Computed values

At the vdW-DF2 level, Ge at the Al position in cadmium indium aluminum oxide (CdInAlO4) (R3m, #160) (site fraction 1/4) shows a calculated width of the largest electronic gap close to E_F of 0.750 eV and a calculated ε(lowest unoccupied) − ε(highest occupied) of 0.000 eV.
At the PBE+D3(BJ) level, cubic aluminum antimonide shows a maximum phonon frequency at Γ (simulation cell) of 342.0 1/cm.